DD-PBE0 on r²SCAN+rVV10 geometries run on rutile TiO2 with 2 Sc for Ti and 1 O vacancy in 8 formula units, lowest arrangement found, (101) film clamped to the lattice of IrO2, space group P1 (remark: not checked against measurements) finished: calculated energy gap = 3.88 eV
HSE06 on r²SCAN+rVV10 geometries run on Pca2_1 HfO2:(La,Gd) with 6.25% La and 6.25% Gd on the cation sublattice and 3.12% charge-compensating V_O on the O sublattice, zero stress, single Hf28La2Gd2O62 SQS cell, homogeneous polarization switching with polar and spacer layers interchanged (remark: includes an atom's hop to another site; 4f levels left out) finished: calculated energy gap (at the transition state) = 5.55 eV
DD-PBE0 on r²SCAN+rVV10 geometries run on rutile TiO2 with 2 La for Ti and 1 O vacancy in 8 formula units, lowest arrangement found, (110) film at 0% biaxial strain, space group P1 (remark: not checked against measurements; the rutile cell is partly reconstructed; for one orientation of the dopants) finished: calculated energy gap = 4.54 eV
HSE06 on r²SCAN+rVV10 geometries run on Zn0.67Mg0.33O (wurtzite, [V_O] = 2.08% of O sites, uncompensated), relaxed lattice parameters and positions (zero stress), one Zn32Mg16O47 SQS, no configurational averaging (remark: this method missed its lab check) finished: calculated energy gap (counting any defect levels) = 2.93 eV
HSE06 on r²SCAN+rVV10 geometries run on layered hexagonal (held flat) Zn0.67Mg0.33O with uncompensated vacancies on 6.25% of the O sites, stress-free, one quasi-random Zn32Mg16O45 cell (remark: this method missed its lab check) finished: calculated energy gap (counting any defect levels) = 2.72 eV
DD-PBE0 on r²SCAN+rVV10 geometries run on Ruddlesden-Popper Sr5Ti4O13, (001) film clamped to the lattice of SrVO3, space group Ccce (remark: not checked against measurements) finished: calculated energy gap = 3.57 eV
HSE06 on r²SCAN+rVV10 geometries run on (10-10)-oriented 180° domain wall in LiI with the wurtzite structure, IDB* (zigzag) inversion domain wall, biaxial strain -3% normal to the polar axis (remark: not checked against measurements; small changes of the gap are unreliable) finished: calculated energy gap (of a single domain, on the supercell's k-mesh) = 5.38 eV, calculated energy gap (with the walls, on the supercell's k-mesh) = 5.38 eV, valence band maximum referenced to the monodomain VBM = 0.02 eV, ΔE_CBM (vs. single domain) = 0.01 eV
HSE06 on r²SCAN+rVV10 geometries run on wurtzite GaN doped with 8.33% Er on the cation sites, fully relaxed, one Ga44Er4N48 SQS, uniform switching through the layered hexagonal (P6_3/mmc) structure (remark: 4f levels left out) finished: calculated energy gap (at the transition state) = 2.57 eV
HSE06 on r²SCAN+rVV10 geometries run on (100)-oriented TiO2/ZrO2 superlattice in the rutile structure, P2 phase, 3/1 stacking of cation planes, no applied stress (remark: not checked against measurements) finished: calculated energy gap = 3.69 eV
HSE06 on r²SCAN+rVV10 geometries run on cation–anion codoped Pca2₁ HfO2 (La on 12.5% of cation sites, F on 6.25% of anion sites), relaxed lattice parameters and positions (zero stress), one Hf28La4O60F4 SQS, no configurational averaging (remark: not checked against measurements) finished: calculated energy gap (counting any defect levels) = 5.91 eV
HSE06 on r²SCAN+rVV10 geometries run on zinc-doped ZrO2 in the polar Pca2_1 phase, Zn on 9.38% of cation sites with compensating V_O on 4.69% of O sites, 0 GPa, one Zr29Zn3O61 quasirandom supercell, lowest of the unconstrained ferroelectric switching paths found, 32 formula units finished: calculated energy gap (at the transition state) = 4.87 eV
DD-PBE0 on r²SCAN+rVV10 geometries run on MgO in the rock-salt structure, (111)-oriented film, in-plane lattice constants fixed to those of NbN, space group R-3m (remark: not checked against measurements) finished: calculated energy gap = 6.72 eV
DFT (PBEsol) run on P42/nmc-phase ZrO2 whose cation sites are 6.25% Gd and whose O sites are 1.56% vacant, the vacancies compensating the dopant, relaxed lattice parameters and positions (zero stress), one Zr30Gd2O63 SQS, no configurational averaging (remark: not checked against measurements; 4f levels left out) finished: calculated energy gap (counting any defect levels) = 3.95 eV
HSE06 on r²SCAN+rVV10 geometries run on wurtzite GaN doped with 25% B on the cation sites, 0 GPa, one Ga36B12N48 quasirandom supercell, lowest of the unconstrained ferroelectric switching paths found, 48 formula units finished: calculated energy gap (at the transition state) = 3.79 eV
HSE06 on r²SCAN+rVV10 geometries run on NaCl-type AlN with 4.17% Zn and 2.08% V substitution on the cation sublattice, relaxed lattice parameters and positions (zero stress), one Al45Zn2VN48 SQS, no configurational averaging (remark: this method missed its lab check) finished: calculated energy gap (counting any defect levels) = 1.42 eV
HSE06 on r²SCAN+rVV10 geometries run on antipolar orthorhombic (Pbca) Hf0.5Zr0.5O2, clamped to the polar phase's (001) plane at -3% biaxial strain, in its own lowest orientation, one quasi-random Hf16Zr16O64 cell (remark: not checked against measurements) finished: calculated energy gap = 5.69 eV
HSE06 hybrid DFT run on polar orthorhombic (Pca21) ZrO2 with 6.25% Ce on the cation sites, the dopants filling adjacent cation planes in turn, normal to the b axis, σ = 0, Zr30Ce2O64 supercell (remark: not checked against measurements) finished: calculated energy gap (counting any defect levels) = 4.12 eV
HSE06 on r²SCAN+rVV10 geometries run on scandium-doped Hf0.5Zr0.5O2 in the polar Pca2_1 phase, Sc on 12.5% of cation sites with compensating V_O on 3.12% of O sites, 0 GPa, one Hf14Zr14Sc4O62 quasirandom supercell, lowest of the unconstrained ferroelectric switching paths found, 32 formula units finished: calculated energy gap (at the transition state) = 5.39 eV
r²SCAN+rVV10 run on rock salt AlN with In on 50% of the cation sites, stress-free, one quasi-random Al24In24N48 cell (remark: the same calculation in HSE06 missed its lab check) finished: calculated energy gap (counting any defect levels) = 2.14 eV
HSE06 hybrid DFT run on (Mg, Zr)-codoped w-GaN with Mg on 12.5% and Zr on 12.5% of cation sites, relaxed lattice parameters and positions (zero stress), one Ga36Mg6Zr6N48 SQS, no configurational averaging (remark: this method missed its lab check) finished: calculated energy gap (counting any defect levels) = 2.89 eV
DD-PBE0 on r²SCAN+rVV10 geometries run on Nd-doped anatase TiO2 with 2 Nd substituting for Ti and 1 oxygen vacancy per 8 formula units, most stable of the configurations tested, unstressed, P1 space group (remark: not checked against measurements; the anatase cell is probably only metastable; the anatase cell is partly reconstructed; 4f levels left out) finished: calculated energy gap = 4.40 eV
DD-PBE0 on r²SCAN+rVV10 geometries run on rutile-phase TiO2, (101) thin film, 50% of the lattice misfit with WO2 taken up elastically, P1 symmetry (remark: not checked against measurements; its symmetry isn't settled) finished: calculated energy gap = 3.16 eV
r²SCAN+rVV10 run on layered hexagonal (held flat) AlN with Mg on 16.7% of the cation sites and Ta on 8.33% of the cation sites, clamped to the wurtzite phase's (0001) plane at +1% biaxial strain, one quasi-random Al36Mg8Ta4N48 cell (remark: the same calculation in HSE06 missed its lab check) finished: calculated energy gap (counting any defect levels) = 0.80 eV
r2SCAN meta-GGA run on P21/c-phase Hf0.5Zr0.5O2 with an uncompensated oxygen-vacancy concentration of 3.12% of oxygen sites, relaxed lattice parameters and positions (zero stress), one Hf16Zr16O62 SQS, no configurational averaging (remark: not checked against measurements) finished: calculated energy gap (counting any defect levels) = 1.18 eV
DFT-LDA run on Gd/Nb co-substituted HfO2 (monoclinic, P21/c) with cation fractions of 3.12% and 3.12%, respectively, relaxed lattice parameters and positions (zero stress), one Hf30GdNbO64 SQS, no configurational averaging (remark: not checked against measurements; 4f levels left out) finished: calculated energy gap (counting any defect levels) = 3.06 eV
DFT-LDA run on Ge-doped t-Hf0.5Zr0.5O2 (P42/nmc, 18.8% Ge on cation sites), relaxed lattice parameters and positions (zero stress), one Hf13Zr13Ge6O64 SQS, no configurational averaging (remark: not checked against measurements; the tetragonal cell is distorted, and is tetragonal only on average) finished: calculated energy gap (counting any defect levels) = 3.53 eV
DFT (PBEsol) run on HfO2 doped with 6.25% W (cation-site basis) in the polar orthorhombic Pca2_1 phase, with 3.12% cation vacancies (cation-site basis) as charge compensation, relaxed lattice parameters and positions (zero stress), one Hf29W2O64 SQS, no configurational averaging (remark: not checked against measurements) finished: calculated energy gap (counting any defect levels) = 2.41 eV
DFT (PBEsol) run on zinc blende GaN doped with 33.3% In on the cation sites, relaxed lattice parameters and positions (zero stress), one Ga32In16N48 SQS, no configurational averaging (remark: the same calculation in HSE06 missed its lab check) finished: calculated energy gap (counting any defect levels) = 0.75 eV
HSE06 on r²SCAN+rVV10 geometries run on barium-doped ZrO2 in the polar Pca2_1 phase, Ba on 3.12% of cation sites with compensating V_O on 1.56% of O sites, (111) film, in-plane biaxial strain -3%, a single quasi-random Zr31BaO63 configuration, best (lowest) unconstrained path found for reversing P in 32 f.u. finished: calculated energy gap (at the transition state) = 5.22 eV
HSE06 on r²SCAN+rVV10 geometries run on ilmenite phase of GdAlO3, SG R-3, σij = 0 (remark: not checked against measurements; the ilmenite-type cell's phonons weren't tested; 4f levels left out) finished: calculated energy gap = 6.24 eV
r²SCAN+rVV10 run on layered hexagonal (held flat) Al0.67Sc0.33N with P on 8.33% of the anion sites, relaxed lattice parameters and positions (zero stress), one Al32Sc16P4N44 SQS, no configurational averaging (remark: the same calculation in HSE06 missed its lab check) finished: calculated energy gap (counting any defect levels) = 1.28 eV
DFT-LDA run on monoclinic (P21/c) Hf0.5Zr0.5O2 with Sc on 6.25% of the cation sites, compensating vacancies on 1.56% of the O sites and uncompensated vacancies on 3.12% of the O sites, stress-free, one quasi-random Hf15Zr15Sc2O61 cell (remark: not checked against measurements) finished: calculated energy gap (counting any defect levels) = 1.01 eV